Simulation summary

gas-phase reaction RhCp(CO)2 → RhCp(CO) + CO; ωB97M-V//PBE0-D3(BJ) (remark: not checked against measurements; a ground state's spin is unsure); 298 K enthalpy of reaction 209.9 kJ mol⁻¹
the gas-phase reaction ScCp2Cl → ScCpCl + Cp; RPBE//PBE0-D3(BJ) (remark: not checked against measurements); 298 K enthalpy of reaction 338.0 kJ mol⁻¹
gas-phase reaction BiPh3 + HF → BiPh2F + C6H6; ωB97M-V//PBE0-D3(BJ) (remark: not checked against measurements); molar enthalpy of reaction, Δ_rH_m, at 298 K -66.6 kJ mol⁻¹; reaction Gibbs free energy at 298 K and 1 bar -76 kJ mol⁻¹; reaction Gibbs free energy at 500 K and 1 bar -83 kJ mol⁻¹; reaction Gibbs free energy at 700 K and 1 bar -91 kJ mol⁻¹
the gas-phase abstraction Ga(C2H5)3 + OH → Ga(CH3CH)(C2H5)2 + H2O; PBE0-D3(BJ)//ωB97X-D3(BJ); H(products) − H(reactants) at 298 K -100.3 kJ mol⁻¹
MoOCl3 + BH3 → MoH(BH2O)Cl3 (addition, gas phase); r2SCAN-D4//ωB97X-D3(BJ) (ωB97X-V for some structures) (remark: not checked against measurements); H(products) − H(reactants) at 298 K -82.7 kJ mol⁻¹
gas-phase reaction MoOBr3 → MoBr3 + O; optB88-vdW//PBE0-D3(BJ) (remark: not checked against measurements); 298 K enthalpy of reaction 662.9 kJ mol⁻¹
gas-phase reaction Al(vinyl)Cl2 → AlHCl2 + C2H2; ωB97M(2)//PBE0-D3(BJ) (remark: not checked against measurements); molar enthalpy of reaction, Δ_rH_m, at 298 K 183.9 kJ mol⁻¹
gas-phase reaction NH3 + Si(OCH3)(OSiH3)3 → Si(OH)(OSiH3)3 + CH3NH2, second reactant: a molecular model of a methoxy group; surface modeled: silica; CCSD(T)//ωB97X-D3(BJ) (remark: not checked against measurements); H(products) − H(reactants) at 298 K -10.2 kJ mol⁻¹